First-principles data

Formula & Symmetry & Case & Functional & Remark & Calculated bandgap energy [eV] & experimental value \\
\hline
KSbSe$_2$ & #2 & r2SCAN+rVV10 optimized structure & LC-ωPBE & - & 6.4 & - \\
CsTbCdSe3 & Cmcm & - & AM05 & 4f levels left out & 2.1 & band gap = 2.67 eV (single crystal, (010) face) \\
CaFe2O4-type SrIn$_2$O$_4$ & - & - & B3LYP & - & 3.6 & band gap = 3.6 eV (tunnel structure) \\
TmPO4 & I41/amd & - & PBE0 & 4f levels left out & 8.9 & - \\
lacunar spinel AlV$_4$S$_8$ & #216 & using the r²SCAN-relaxed structure & HLE17 & - & 0.0 & - \\
chalcopyrite LiInTe$_2$ & - & r2SCAN+rVV10 optimized structure & r²SCANh & - & 2.5 & band gap = 1.5 eV (tetragonal, direct) \\
LaCuOTe & #129 & - & HSEsol & - & 2.1 & band gap = 2.3 eV (ZrCuSiAs type) \\
cubic spinel CdIn$_2$O$_4$ & - & - & vdW-DF3-opt2 & - & 0.9 & - \\